Formula & System & Method & Remark & Result \\
\hline
amorphous In-Ga-Zn oxide (In:Ga:Zn = 3:1:2) & O atom (bonded to 2 In and 2 Zn; 2.68 Å from the defect) at an O vacancy holding one H (charge -1; as H on metal; the missing O was bonded to 3 In and 1 Zn; nearest metals In at 1.7 Å, In at 2.1 Å, In at 2.5 Å, In at 2.7 Å and Zn at 3.7 Å) & LAK on r2SCAN geometries & such values missed their lab check; a learned potential made the glass; it may ionize in a larger cell; metals trap two of the electrons, and in HSE06 such forms are almost never as stable as charge +1 & ¹⁷O quadrupole coupling C_Q (eQV_zz/h) -2.93 MHz \\
amorphous In-Ga-Zn oxide (In:Ga:Zn = 2:1:2) & O atom (bonded to 2 In, 1 Ga and 1 Zn at 1.88 to 2.23 Å), defect-free, quenched sample 1 & r2SCAN with semicore states & such values missed their lab check; a learned potential made the glass; the sign means little, as η is near 1 & ¹⁷O quadrupole coupling C_Q (eQV_zz/h) 2.95 MHz \\
melt-quenched amorphous InGaZnO$_4$ (quench rate 3 K/ps) & O atom (bonded to 1 In and 3 Zn; 3.75 Å from the defect) at an O vacancy holding two H (charge 0; as two H on metals; the missing O was bonded to 3 In and 1 Zn; nearest metals Zn at 1.9 Å, In at 2.2 Å, In at 2.2 Å, In at 2.3 Å and Ga at 3.1 Å) & HSE06 on r2SCAN geometries & such values missed their lab check; a learned potential made the glass & ¹⁷O quadrupole coupling C_Q (eQV_zz/h) -2.32 MHz \\
amorphous In-Zn-O with In:Zn = 1:3 & O atom (bonded to 4 Zn at 1.94 to 2.08 Å), defect-free, quenched sample 3 & r2SCAN with semicore states & such values missed their lab check; a learned potential made the glass & ¹⁷O quadrupole coupling C_Q (eQV_zz/h) 3.34 MHz \\
amorphous In-Ga-Zn oxide (In:Ga:Zn = 3:2:1) & O atom (bonded to 2 In and 2 Ga; 2.57 Å from the defect) at interstitial H (charge -1; as H on metal; nearest metals In at 1.7 Å, In at 2.0 Å, Ga at 2.6 Å, Ga at 2.7 Å and Ga at 3.5 Å) & LAK on r2SCAN geometries & such values missed their lab check; a learned potential made the glass; usually not the lowest form at this charge & ¹⁷O quadrupole coupling C_Q (eQV_zz/h) -2.80 MHz \\
amorphous In-Ga-Zn-O (In:Ga:Zn = 1:1:2) & O atom (bonded to 2 Ga and 1 Zn; 3.53 Å from the defect) at an O vacancy (charge 0; the missing O was bonded to 2 Ga and 1 Zn; nearest metals Ga at 1.5 Å, Ga at 1.8 Å, Ga at 3.2 Å, Zn at 3.3 Å and Zn at 3.4 Å) & HSE06 on r2SCAN geometries & such values missed their lab check; a learned potential made the glass; includes a lasting rearrangement of the glass & ¹⁷O quadrupole coupling C_Q (eQV_zz/h) 6.68 MHz \\
amorphous In-Ga-Zn-O (In:Ga:Zn = 3:1:1) & O atom (bonded to 2 In, 1 Ga and 1 Zn; 3.39 Å from the defect) at an O vacancy (charge 0; the missing O was bonded to 3 In; nearest metals In at 1.9 Å, In at 1.9 Å, In at 2.0 Å, Ga at 3.5 Å and In at 3.8 Å) & LAK on r2SCAN geometries & such values missed their lab check; a learned potential made the glass & ¹⁷O quadrupole coupling C_Q (eQV_zz/h) 2.70 MHz \\
amorphous In-Ga-Zn oxide (In:Ga:Zn = 1:3:6) & O atom (bonded to 1 Ga and 3 Zn; 2.83 Å from the defect) at interstitial H (charge -1; as H on metal; nearest metals Ga at 1.6 Å, Ga at 2.3 Å, Zn at 2.6 Å, Zn at 3.1 Å and Zn at 3.3 Å) & r²SCAN & such values missed their lab check; a learned potential made the glass; usually not the lowest form at this charge; the sign means little, as η is near 1 & ¹⁷O quadrupole coupling C_Q (eQV_zz/h) -1.76 MHz; asymmetry parameter of the nuclear quadrupole interaction 0.90 \\